DFT results

Compound	Space group	Case	Method	Result
AlCu4Co3	P3m1	-	DFT-r2SCAN	density of states N(E) averaged over approximately EF ± 0.4 eV 0.515 states/eV per atom; spin polarization P close to the Fermi level -45.64 %; maximum site-projected spin moment 1.924 μB
(100)-oriented AlCsH2 surface	Cmcm	5.9 Å film	DFT-r2SCAN	ionization potential (IP) 1.7 eV
(010)-oriented P4N6O surface	Pnnm	10.3 Å film	DFT-PBEsol	CBM depth below vacuum 4.4 eV
Yb2O2S	P-3m1	-	DFT-PBEsol	density of states N(E) averaged over approximately EF ± 0.4 eV 4.331 states/eV per atom